Relaxed structures from a DFT study of N on O's site near the interface of Al2O3 on GaN(0001)

They can include metastable forms and reference structures, such as a clean host or a free molecule. Learned potentials proposed many of the starting structures, and made any amorphous part.

A periodic cell (Al52Ga75H4N76O78, charge +2, net moment 1 μB), relaxed in HSE06:
285
Lattice="11.4785 0 0 -0.4415 11.47 0 -0.3313 -0.3754 23.6772" pbc="T T T"
N 0.803 10.087 0.039
N 8.749 2.459 0.122
N 2.535 4.013 0.084
N 10.96 4.787 0.147
N 7.866 5.5 0.053
N 6.547 0.178 0.233
N 0.344 1.691 0.197
N 4.75 6.273 0.168
N 6.97 8.556 0.157
N 3.912 9.37 0.196
N 1.689 7.069 0.265
N 10.05 7.836 0.306
N 9.164 10.885 0.3
Ga 5.169 1.489 0.677
Ga 2.165 2.201 0.701
Ga 7.364 3.739 0.683
Ga 2.553 10.635 0.745
Ga 10.483 3.009 0.78
Ga 4.318 4.479 0.754
Ga 1.234 5.251 0.81
Ga 9.582 6.009 0.815
Ga 6.556 6.756 0.775
Ga 3.485 7.579 0.825
Ga 0.348 8.362 0.843
Ga 5.678 9.836 0.826
Ga 10.977 11.342 0.8
Ga 8.307 0.735 0.854
Ga 8.689 9.083 0.897
N 5.191 1.459 2.663
N 2.119 2.22 2.669
N 10.507 2.986 2.727
N 7.4 3.743 2.679
N 4.313 4.506 2.713
N 6.533 6.801 2.733
N 2.545 10.64 2.71
N 10.962 11.39 2.744
N 8.292 0.708 2.779
N 1.234 5.28 2.75
N 9.616 6.031 2.762
N 3.442 7.577 2.762
N 0.359 8.346 2.778
N 8.728 9.102 2.818
N 5.655 9.871 2.761
Ga 3.438 0.957 3.333
Ga 5.643 3.232 3.328
Ga 6.512 0.202 3.36
Ga 0.362 1.717 3.352
Ga 8.732 2.5 3.366
Ga 2.555 3.992 3.354
Ga 10.948 4.764 3.38
Ga 7.842 5.514 3.356
Ga 4.767 6.287 3.356
Ga 1.678 7.06 3.394
Ga 10.064 7.818 3.391
Ga 6.957 8.583 3.399
Ga 3.877 9.374 3.36
Ga 0.802 10.128 3.4
Ga 9.183 10.902 3.385
N 6.519 0.206 5.312
N 3.428 0.968 5.294
N 0.354 1.725 5.312
N 8.743 2.494 5.325
N 5.641 3.249 5.291
N 2.544 4.007 5.314
N 10.947 4.771 5.336
N 7.85 5.539 5.31
N 4.762 6.309 5.314
N 6.965 8.609 5.345
N 3.873 9.38 5.313
N 9.184 10.908 5.335
N 1.667 7.065 5.351
N 10.068 7.829 5.352
N 0.789 10.13 5.354
Ga 8.287 0.708 5.944
Ga 5.189 1.473 5.936
Ga 7.404 3.76 5.933
Ga 4.312 4.52 5.921
Ga 9.613 6.036 5.946
Ga 6.533 6.817 5.938
Ga 3.442 7.594 5.93
Ga 8.742 9.122 5.942
Ga 5.637 9.896 5.944
Ga 2.562 10.662 5.942
Ga 11.387 -0.047 5.957
Ga 2.111 2.231 5.965
Ga 10.511 2.99 5.965
Ga 1.228 5.275 5.969
Ga 0.35 8.344 5.976
N -0.084 -0.039 7.917
N 8.29 0.702 7.904
N 5.179 1.481 7.887
N 2.102 2.244 7.936
N 10.517 2.995 7.935
N 7.406 3.769 7.884
N 4.3 4.538 7.874
N 1.216 5.281 7.949
N 9.608 6.037 7.908
N 6.544 6.843 7.891
N 3.435 7.61 7.889
N 8.758 9.133 7.901
N 5.632 9.914 7.899
N 2.561 10.677 7.893
N 0.353 8.347 7.978
Ga 6.511 0.235 8.539
Ga 8.731 2.49 8.508
Ga 5.63 3.264 8.484
Ga 7.838 5.545 8.528
Ga 4.768 6.324 8.463
Ga 1.709 7.049 8.515
Ga 10.023 7.812 8.5
Ga 6.975 8.652 8.484
Ga 3.868 9.399 8.523
Ga 0.812 10.18 8.501
Ga 9.191 10.922 8.54
Ga 3.43 0.979 8.568
Ga 0.352 1.723 8.599
Ga 2.561 4.018 8.565
Ga 10.917 4.78 8.58
N 8.728 2.502 10.444
N 5.621 3.288 10.41
N 4.765 6.352 10.388
N 7.005 8.705 10.425
N 6.489 0.279 10.499
N 3.393 0.983 10.53
N 7.813 5.56 10.501
N 10.048 7.789 10.51
N 3.853 9.414 10.475
N 0.829 10.139 10.484
N 9.226 10.931 10.505
N 0.349 1.699 10.602
N 2.568 4.048 10.551
N 10.887 4.786 10.575
N 1.701 7.059 10.562
Ga 0.352 8.346 10.721
Ga 7.372 3.746 11.037
Ga 6.5 6.898 10.986
Ga 5.64 9.951 11.042
Ga 8.279 0.727 11.13
Ga 10.455 2.961 11.113
Ga 4.374 4.587 11.052
Ga 1.201 5.274 11.144
Ga 3.501 7.626 11.082
Ga 8.776 9.169 11.059
Ga -0.059 -0.114 11.214
Ga 5.147 1.559 11.156
Ga 2.12 2.27 11.209
Ga 9.531 6.029 11.23
Ga 2.566 10.677 11.193
H 8.377 0.73 12.674
O 6.546 7.408 12.754
O 4.795 1.935 12.929
O 7.283 3.361 12.861
O 4.782 4.766 12.893
O 3.877 7.503 12.88
O 9.122 8.991 12.927
O 5.367 9.976 12.871
O 10.328 2.948 13.043
O 0.966 5.133 12.989
O -0.167 10.786 13.017
O 1.799 2.505 13.062
O 8.995 6.168 13.124
O 2.588 10.882 13.094
Al 8.079 7.699 13.519
Al 5.576 3.297 13.735
Al 8.665 2.786 13.826
Al 0.407 3.544 13.807
Al 5.284 8.357 13.78
Al 4.073 6.05 13.891
Al 4.197 10.844 13.915
Al 10.56 9.545 14.036
Al 1.629 -0.159 14.309
N -0.456 7.689 14.38
Al 0.798 6.156 14.48
Al 2.79 2.502 14.567
O 8.57 1.259 14.76
Al 9.22 5.546 14.838
O 2.555 6.152 14.79
O 7.062 8.569 14.815
O 10.987 4.924 14.87
O 5.447 0.445 15.03
O 4.091 3.647 15.009
O 5.162 6.847 15.002
O 4.274 9.379 14.968
O 0.313 0.883 15.079
O 9.89 7.384 15.11
O 6.547 2.93 15.244
O 8.842 3.871 15.171
O 9.444 10.258 15.25
O 2.946 0.854 15.256
O 0.769 9.85 15.27
Al 10.079 0.542 15.401
O 1.31 3.186 15.4
Al 6.943 1.137 15.601
O 7.572 5.881 15.665
Al 7.967 9.612 15.96
Al 6.541 7.271 16.091
Al 7.411 4.134 16.321
Al 4.436 0.838 16.52
O 0.768 6.294 16.468
Al 2.491 6.465 16.53
Al 0.609 1.939 16.646
O 7.212 11.034 16.558
Al 4.349 3.947 16.748
Al -0.246 4.898 16.652
Al 4.072 9.131 16.664
O 2.541 8.203 16.835
O 10.309 1.389 16.884
Al 1.017 9.241 16.894
O 8.066 8.191 17.006
O 9.742 5.762 17.088
O 6.12 1.394 17.219
Al 9.672 7.519 17.242
O 3.808 2.37 17.323
O 5.355 8.018 17.317
O 5.922 4.514 17.394
O 3.939 10.729 17.443
O 3.242 5.198 17.459
O 10.848 8.821 17.456
O -0.05 3.468 17.584
O 8.492 3.748 17.792
Al 7.13 0.329 18.084
O 1.471 1.322 18.083
Al 9.557 2.401 18.077
O 1.571 9.872 18.504
O 8.482 1.131 18.773
Al 9.053 5.239 18.759
Al 3.366 2.338 19.041
O 9.72 7.238 19.074
Al 5.09 7.669 19.057
Al 1.53 -0.015 19.236
Al 5.891 4.645 19.24
Al 10.299 9.289 19.169
O 5.889 10.756 19.245
O 8.682 10.079 19.331
O -0.63 10.995 19.345
Al 0.303 3.423 19.45
O 2.131 3.647 19.372
Al 2.926 5.302 19.389
O 4.648 6.012 19.43
O 1.639 6.626 19.358
O 3.747 8.788 19.373
Al 4.07 10.634 19.357
O 10.712 4.937 19.494
O 3.396 0.608 19.599
O 10.542 2.157 19.559
Al 1.95 8.434 19.646
Al 9.847 0.456 19.709
O 4.825 3.28 19.697
O 7.541 5.181 19.73
Al -0.191 6.648 19.88
O 6.514 8.083 19.928
Al 7.114 9.68 19.884
O 0.143 8.486 20.111
O 1.594 -0.29 21.147
O 0.538 3.61 21.339
O 3.031 5.151 21.295
O 3.967 10.605 21.307
O 9.302 0.601 21.428
O 6.742 2.101 21.356
O 3.413 2.287 21.543
O 5.804 4.782 21.538
O 2.063 8.623 21.463
Al 5.256 2.945 21.6
O 8.969 3.854 21.6
O 10.791 6.309 21.594
O 7.248 9.744 21.643
Al 3.173 0.452 21.688
Al 7.605 5.122 21.696
O 8.026 6.91 21.735
O 4.839 7.648 21.738
O 10.029 9.252 21.733
Al 0.498 9.581 21.777
Al 8.352 2.126 21.916
Al 2.243 3.644 21.878
Al 6.639 8.058 21.901
Al 10.61 4.509 21.953
Al 4.474 5.905 21.985
Al 3.673 9 22.026
Al 9.628 7.522 22.163
Al 8.766 10.459 22.167
H 6.255 -0.225 22.892
H -0.013 1.297 22.856
H 1.354 6.722 22.925
N 3.102 0.518 23.653
N 5.266 2.873 23.658

A periodic cell (Al52Ga75H4N76O78, charge +1), relaxed in HSE06:
285
Lattice="11.4785 0 0 -0.4415 11.47 0 -0.3313 -0.3754 23.6772" pbc="T T T"
N 7.866 5.5 0.048
N 0.801 10.09 0.039
N 8.747 2.457 0.114
N 2.531 4.009 0.088
N 10.959 4.788 0.138
N 6.546 0.177 0.232
N 0.342 1.691 0.196
N 4.753 6.27 0.163
N 6.971 8.556 0.155
N 3.912 9.369 0.19
N 1.689 7.068 0.259
N 10.053 7.833 0.297
N 9.162 10.887 0.295
Ga 5.166 1.488 0.674
Ga 2.164 2.198 0.702
Ga 7.362 3.739 0.673
Ga 4.318 4.476 0.749
Ga 2.551 10.632 0.741
Ga 8.306 0.734 0.849
Ga 10.48 3.01 0.771
Ga 1.231 5.25 0.804
Ga 9.581 6.008 0.806
Ga 6.557 6.755 0.768
Ga 3.487 7.578 0.815
Ga 0.349 8.363 0.835
Ga 5.677 9.834 0.821
Ga 10.974 11.341 0.797
Ga 8.691 9.082 0.887
N 5.19 1.456 2.664
N 2.117 2.217 2.672
N 10.505 2.985 2.722
N 7.399 3.741 2.675
N 4.311 4.504 2.712
N 1.232 5.278 2.747
N 6.532 6.8 2.73
N 2.544 10.637 2.709
N 10.959 11.388 2.743
N 8.291 0.706 2.776
N 9.615 6.029 2.757
N 3.441 7.575 2.755
N 0.358 8.345 2.773
N 8.727 9.101 2.812
N 5.653 9.869 2.759
Ga 3.436 0.954 3.334
Ga 5.642 3.23 3.326
Ga 6.51 0.2 3.361
Ga 0.359 1.715 3.351
Ga 8.73 2.498 3.364
Ga 2.554 3.99 3.353
Ga 10.945 4.762 3.378
Ga 7.841 5.512 3.351
Ga 4.765 6.285 3.352
Ga 1.677 7.059 3.389
Ga 10.063 7.816 3.387
Ga 6.957 8.581 3.397
Ga 3.875 9.372 3.359
Ga 0.8 10.127 3.398
Ga 9.181 10.899 3.385
N 6.517 0.203 5.313
N 3.426 0.964 5.296
N 0.352 1.721 5.312
N 8.741 2.49 5.324
N 5.641 3.246 5.291
N 2.542 4.004 5.314
N 10.945 4.768 5.334
N 7.848 5.537 5.306
N 4.759 6.308 5.309
N 1.665 7.063 5.346
N 10.065 7.828 5.346
N 6.963 8.608 5.343
N 3.871 9.377 5.313
N 9.182 10.905 5.336
N 0.787 10.128 5.352
Ga 5.188 1.47 5.94
Ga 7.404 3.757 5.935
Ga 4.312 4.519 5.921
Ga 9.611 6.036 5.946
Ga 6.53 6.814 5.937
Ga 3.439 7.591 5.933
Ga 8.74 9.118 5.947
Ga 5.634 9.893 5.949
Ga 2.559 10.658 5.949
Ga 11.385 -0.051 5.963
Ga 8.285 0.704 5.95
Ga 2.108 2.228 5.968
Ga 10.509 2.986 5.968
Ga 1.226 5.275 5.97
Ga 0.347 8.342 5.976
N -0.086 -0.045 7.923
N 8.287 0.698 7.91
N 5.177 1.479 7.891
N 2.098 2.239 7.936
N 10.517 2.989 7.934
N 7.407 3.765 7.885
N 4.301 4.538 7.871
N 1.214 5.282 7.947
N 9.606 6.037 7.903
N 6.54 6.839 7.886
N 3.431 7.606 7.888
N 8.754 9.128 7.904
N 5.627 9.911 7.903
N 2.555 10.672 7.9
N 0.348 8.345 7.967
Ga 8.732 2.486 8.517
Ga 5.63 3.264 8.491
Ga 7.837 5.545 8.533
Ga 4.766 6.324 8.471
Ga 1.701 7.055 8.524
Ga 10.025 7.809 8.514
Ga 6.969 8.644 8.491
Ga 3.862 9.393 8.533
Ga 0.807 10.168 8.518
Ga 6.506 0.232 8.552
Ga 3.428 0.977 8.576
Ga 0.35 1.717 8.611
Ga 2.562 4.015 8.561
Ga 10.911 4.777 8.578
Ga 9.189 10.915 8.552
N 5.624 3.291 10.414
N 4.766 6.355 10.392
N 6.989 8.693 10.425
N 6.48 0.276 10.514
N 3.393 0.984 10.536
N 8.733 2.496 10.452
N 2.573 4.044 10.537
N 7.815 5.558 10.495
N 10.041 7.784 10.513
N 3.844 9.404 10.483
N 0.824 10.127 10.497
N 9.221 10.92 10.511
N 0.349 1.689 10.614
N 10.881 4.781 10.559
N 1.696 7.062 10.559
Ga 0.338 8.337 10.787
Ga 7.379 3.749 11.039
Ga 6.503 6.887 11.016
Ga 8.278 0.72 11.14
Ga 10.462 2.963 11.128
Ga 4.373 4.592 11.064
Ga 1.199 5.268 11.111
Ga 3.497 7.616 11.107
Ga 8.753 9.155 11.072
Ga 5.634 9.941 11.051
Ga -0.065 -0.128 11.24
Ga 5.142 1.57 11.176
Ga 2.121 2.274 11.22
Ga 2.563 10.676 11.202
Ga 9.532 6.023 11.255
H 8.374 0.719 12.683
O 6.57 7.373 12.783
O 4.776 2.009 12.932
O 7.3 3.376 12.864
O 4.77 4.8 12.893
O 0.981 5.139 12.943
O 3.85 7.467 12.908
O 9.049 8.993 12.915
O 5.359 9.931 12.872
O -0.169 10.755 13.033
O 1.817 2.544 13.064
O 10.351 2.985 13.052
O 8.997 6.106 13.109
O 2.603 10.9 13.09
Al 8.119 7.646 13.579
Al 5.596 3.349 13.732
Al 8.69 2.818 13.838
Al 0.436 3.585 13.831
Al 5.293 8.306 13.797
Al 4.199 10.793 13.925
Al 3.998 6.017 13.96
Al 10.521 9.469 13.993
Al 1.645 -0.131 14.328
Al 0.725 6.282 14.316
N -0.388 7.75 14.363
Al 2.824 2.546 14.559
O 8.593 1.278 14.756
O 2.435 6.174 14.841
O 7.033 8.555 14.829
O 11.061 4.991 14.893
Al 9.256 5.58 14.876
O 5.466 0.431 14.995
O 0.313 0.935 15.039
O 4.094 3.748 15.003
O 5.123 6.823 15.031
O 4.275 9.349 14.974
O 9.794 7.403 15.088
O 2.979 0.909 15.241
O 6.559 2.94 15.236
O 8.887 3.888 15.182
O 9.453 10.249 15.224
Al 10.099 0.526 15.388
O 1.342 3.202 15.415
O 0.937 9.978 15.369
Al 6.958 1.133 15.578
O 7.537 5.87 15.625
Al 7.978 9.593 15.95
Al 6.533 7.262 16.103
Al 7.43 4.142 16.316
Al 4.449 0.837 16.491
O 7.229 11.03 16.54
Al 0.622 1.936 16.631
Al 2.391 6.452 16.591
Al -0.241 4.911 16.679
Al 4.061 9.112 16.668
Al 4.359 3.985 16.752
O 0.706 6.316 16.833
O 10.336 1.324 16.903
O 2.552 8.183 16.887
Al 1.039 9.237 16.901
O 9.683 5.731 17.012
O 8.079 8.181 17.006
Al 9.731 7.513 17.102
O 6.128 1.383 17.192
O 3.833 2.388 17.286
O 5.362 8.023 17.333
O 5.936 4.526 17.399
O 10.845 8.862 17.421
O 3.944 10.729 17.431
O 3.25 5.209 17.479
O -0.095 3.432 17.564
O 8.487 3.733 17.796
Al 7.142 0.324 18.062
O 1.514 1.356 18.096
Al 9.584 2.399 18.054
O 1.588 9.872 18.531
Al 9.053 5.273 18.719
O 8.488 1.129 18.76
Al 3.316 2.325 18.977
O 9.747 7.206 18.993
Al 5.09 7.667 19.062
Al 10.301 9.281 19.109
Al 1.533 -0.016 19.235
Al 5.893 4.639 19.238
O 5.894 10.759 19.233
O 8.691 10.072 19.341
Al 4.07 10.637 19.342
O -0.625 10.993 19.326
Al 0.295 3.419 19.439
O 2.117 3.65 19.364
Al 2.935 5.296 19.399
O 1.673 6.626 19.439
O 3.758 8.792 19.404
O 10.712 4.926 19.465
O 4.658 6.012 19.455
O 3.403 0.614 19.601
O 10.548 2.146 19.561
Al 9.849 0.45 19.693
O 4.797 3.282 19.684
O 7.546 5.186 19.723
Al 1.951 8.432 19.655
Al -0.181 6.64 19.832
O 6.512 8.085 19.938
Al 7.115 9.681 19.877
O 0.126 8.484 20.094
O 1.585 -0.275 21.15
O 0.536 3.607 21.338
O 3.045 5.128 21.308
O 3.97 10.614 21.312
O 9.301 0.6 21.42
O 6.734 2.098 21.352
O 5.812 4.771 21.534
O 2.05 8.643 21.471
O 3.412 2.283 21.566
Al 5.241 2.941 21.576
O 8.968 3.85 21.597
O 10.784 6.303 21.564
O 7.245 9.748 21.641
Al 3.173 0.455 21.681
Al 7.61 5.122 21.673
O 8.029 6.913 21.733
O 4.838 7.646 21.748
O 10.034 9.253 21.751
Al 0.485 9.589 21.765
Al 8.349 2.122 21.902
Al 2.241 3.635 21.879
Al 10.608 4.511 21.937
Al 6.639 8.06 21.893
Al 4.483 5.899 21.975
Al 3.67 9.004 22.013
Al 9.636 7.519 22.149
Al 8.767 10.459 22.157
H 6.251 -0.226 22.891
H -0.01 1.295 22.855
H 1.352 6.721 22.918
N 3.1 0.515 23.657
N 5.265 2.87 23.658

A periodic cell (Al52Ga75H4N76O78, charge +1), relaxed in HSE06:
285
Lattice="11.4785 0 0 -0.4415 11.47 0 -0.3313 -0.3754 23.6772" pbc="T T T"
N 7.853 5.496 0.046
N 0.792 10.085 0.05
N 8.735 2.455 0.117
N 2.519 4.002 0.064
N 10.945 4.785 0.146
N 6.532 0.17 0.236
N 0.328 1.689 0.2
N 4.743 6.263 0.18
N 6.956 8.556 0.157
N 3.895 9.357 0.191
N 1.675 7.061 0.264
N 10.037 7.832 0.305
N 9.152 10.893 0.286
Ga 5.15 1.48 0.67
Ga 2.152 2.196 0.697
Ga 7.346 3.737 0.676
Ga 4.302 4.464 0.747
Ga 2.54 10.624 0.749
Ga 10.466 3.006 0.783
Ga 1.224 5.239 0.804
Ga 9.565 6.006 0.815
Ga 6.55 6.752 0.778
Ga 3.473 7.57 0.828
Ga 0.335 8.356 0.845
Ga 5.659 9.828 0.828
Ga 10.962 11.338 0.805
Ga 8.292 0.73 0.853
Ga 8.677 9.089 0.889
N 5.176 1.451 2.663
N 2.104 2.212 2.671
N 10.491 2.981 2.731
N 7.386 3.737 2.677
N 4.298 4.496 2.712
N 1.221 5.27 2.748
N 6.523 6.795 2.738
N 2.533 10.63 2.714
N 10.945 11.383 2.747
N 8.279 0.701 2.78
N 9.602 6.024 2.763
N 3.429 7.569 2.764
N 0.344 8.338 2.779
N 8.714 9.1 2.813
N 5.64 9.862 2.765
Ga 3.424 0.948 3.338
Ga 5.631 3.224 3.331
Ga 6.498 0.194 3.364
Ga 0.346 1.709 3.357
Ga 8.715 2.494 3.372
Ga 2.542 3.984 3.36
Ga 10.933 4.759 3.388
Ga 7.83 5.506 3.365
Ga 4.755 6.278 3.358
Ga 1.664 7.051 3.396
Ga 10.047 7.812 3.395
Ga 6.947 8.576 3.407
Ga 3.862 9.364 3.37
Ga 0.788 10.121 3.403
Ga 9.168 10.893 3.398
N 6.507 0.196 5.316
N 3.414 0.956 5.301
N 0.337 1.713 5.317
N 8.728 2.485 5.331
N 5.633 3.24 5.296
N 2.531 4 5.322
N 10.931 4.766 5.344
N 7.838 5.53 5.321
N 4.75 6.301 5.315
N 1.654 7.057 5.349
N 3.858 9.369 5.324
N 9.169 10.895 5.348
N 10.051 7.822 5.351
N 6.955 8.599 5.353
N 0.773 10.122 5.351
Ga 5.178 1.464 5.942
Ga 4.305 4.513 5.929
Ga 3.427 7.58 5.944
Ga 11.374 -0.062 5.974
Ga 8.274 0.698 5.959
Ga 2.094 2.22 5.97
Ga 10.496 2.981 5.974
Ga 7.394 3.752 5.955
Ga 1.214 5.273 5.981
Ga 9.599 6.036 5.968
Ga 6.519 6.807 5.953
Ga 0.334 8.337 5.981
Ga 8.731 9.106 5.973
Ga 5.625 9.886 5.954
Ga 2.54 10.648 5.958
N -0.099 -0.06 7.932
N 8.278 0.693 7.916
N 5.168 1.473 7.892
N 2.083 2.23 7.937
N 10.504 2.981 7.939
N 7.4 3.761 7.91
N 4.301 4.53 7.879
N 9.595 6.041 7.929
N 6.528 6.829 7.903
N 3.421 7.592 7.899
N 8.746 9.109 7.935
N 5.621 9.903 7.904
N 2.531 10.657 7.91
N 1.203 5.285 7.958
N 0.337 8.341 7.954
Ga 8.726 2.476 8.539
Ga 5.622 3.252 8.507
Ga 2.556 4.012 8.545
Ga 4.757 6.316 8.494
Ga 1.678 7.071 8.545
Ga 6.953 8.633 8.513
Ga 3.855 9.383 8.527
Ga 6.498 0.223 8.552
Ga 3.416 0.963 8.563
Ga 0.331 1.702 8.613
Ga 10.898 4.77 8.583
Ga 7.828 5.546 8.563
Ga 10.046 7.808 8.564
Ga 0.78 10.142 8.552
Ga 9.175 10.906 8.565
N 5.617 3.272 10.441
N 4.763 6.341 10.424
N 6.471 0.273 10.505
N 3.386 0.968 10.52
N 8.734 2.482 10.479
N 2.575 4.035 10.513
N 7.804 5.558 10.534
N 6.955 8.683 10.452
N 3.837 9.397 10.468
N 0.788 10.117 10.53
N 9.195 10.906 10.518
N 0.324 1.671 10.613
N 10.873 4.775 10.562
N 1.691 7.075 10.561
N 10.069 7.786 10.565
Ga 0.36 8.344 11.02
Ga 7.38 3.736 11.058
Ga 4.366 4.575 11.074
Ga 1.203 5.271 11.052
Ga 6.492 6.888 11.08
Ga 3.488 7.62 11.102
Ga 8.728 9.134 11.06
Ga 5.607 9.954 11.076
Ga 8.262 0.703 11.168
Ga 5.129 1.539 11.165
Ga 2.103 2.257 11.162
Ga 10.465 2.962 11.152
Ga 2.541 10.653 11.161
Ga -0.105 -0.142 11.273
Ga 9.529 6.026 11.283
H 8.321 0.642 12.708
O 7.311 3.335 12.873
O 4.793 4.748 12.926
O 1.017 5.193 12.886
O 6.533 7.375 12.859
O 3.866 7.513 12.906
O 8.958 8.947 12.896
O 5.269 10.04 12.883
O 4.749 1.902 12.966
O 1.85 2.546 12.988
O 2.507 10.812 13.034
O 10.413 3.03 13.092
O 9.062 6.146 13.144
O -0.345 10.768 13.105
Al 8.078 7.634 13.699
Al 5.613 3.266 13.76
Al 0.526 3.653 13.804
Al 5.249 8.445 13.825
Al 8.734 2.903 13.894
Al 4.101 6.065 13.899
N 0.416 8.203 13.888
Al 10.332 9.273 13.993
Al 4.1 10.989 13.971
Al 0.921 6.415 14.189
Al 1.131 11.045 14.229
Al 2.902 2.34 14.43
O 8.712 1.326 14.759
O 2.551 6.037 14.8
O -0.251 5.189 14.911
Al 9.343 5.739 14.943
O 6.909 8.645 14.868
O 5.602 0.467 15.028
O 4.158 3.509 15.012
O 0.85 9.258 14.988
O 4.211 9.475 14.981
O 3.152 0.657 15.103
O 5.059 6.886 15.098
O 9.436 7.621 15.118
O 6.688 2.958 15.225
O 8.946 4.044 15.172
O 9.421 10.254 15.23
O 0.527 0.534 15.347
O 1.388 3.008 15.296
Al 10.206 0.507 15.398
Al 7.078 1.174 15.603
O 7.498 5.945 15.73
Al 7.924 9.642 15.942
Al 6.473 7.336 16.151
Al 7.45 4.217 16.3
Al 4.568 0.828 16.51
Al 2.607 6.454 16.498
O 7.291 11.112 16.57
Al 0.715 1.983 16.661
Al 4.352 3.883 16.741
Al -0.094 5.158 16.701
O 0.833 6.687 16.693
Al 4.109 9.191 16.674
O 10.394 1.592 16.768
O 2.711 8.16 16.834
Al 0.968 8.682 16.852
O 9.778 5.853 16.961
Al 9.504 7.612 17.035
O 7.9 8.322 17.126
O 6.193 1.451 17.221
O 3.819 2.3 17.298
O 5.913 4.47 17.386
O 3.218 5.128 17.443
O 5.331 8.067 17.381
O 10.737 8.851 17.355
O 0.209 3.653 17.515
O 4.022 10.763 17.491
O 8.536 3.836 17.764
Al 9.544 2.45 18.02
Al 7.161 0.355 18.092
O 1.558 1.381 18.146
O 1.51 9.722 18.387
O 8.54 1.157 18.729
Al 9.053 5.356 18.713
Al 3.282 2.272 18.989
O 9.661 7.212 18.992
Al 1.572 -0.104 19.141
Al 5.064 7.678 19.092
Al 10.31 9.32 19.055
Al 5.878 4.621 19.215
O -0.608 11.028 19.229
O 5.945 10.78 19.271
Al 0.328 3.492 19.388
O 2.155 3.646 19.429
O 10.71 4.975 19.415
Al 2.931 5.295 19.402
O 4.638 6.005 19.408
O 1.64 6.619 19.401
O 8.723 10.109 19.369
Al 4.133 10.636 19.4
O 10.585 2.213 19.453
O 3.737 8.812 19.451
O 3.399 0.544 19.603
Al 9.902 0.502 19.68
O 4.799 3.252 19.68
O 7.528 5.188 19.709
Al 1.93 8.423 19.651
Al -0.237 6.668 19.842
Al 7.154 9.659 19.867
O 6.494 8.088 19.955
O 0.089 8.485 20.067
O 1.141 11.131 21.103
O 6.737 2.088 21.344
O 0.514 3.64 21.313
O 3.038 5.147 21.31
O 3.981 10.602 21.346
O 9.344 0.634 21.404
O 3.393 2.257 21.542
O 5.796 4.766 21.528
O 2.021 8.607 21.471
Al 5.235 2.926 21.56
O 8.96 3.853 21.588
O 10.753 6.307 21.564
O 7.268 9.744 21.635
Al 3.149 0.428 21.674
Al 7.593 5.124 21.662
O 8.012 6.913 21.735
O 4.824 7.631 21.747
Al 2.229 3.632 21.839
O 10.043 9.256 21.769
Al 0.471 9.571 21.783
Al 8.345 2.131 21.911
Al 6.627 8.067 21.9
Al 10.595 4.514 21.953
Al 4.476 5.888 22.002
Al 3.647 8.982 22.014
Al 8.78 10.477 22.144
Al 9.613 7.526 22.16
H 6.236 -0.238 22.895
H -0.035 1.295 22.859
H 1.346 6.716 22.924
N 5.252 2.861 23.648
N 3.08 0.505 23.65
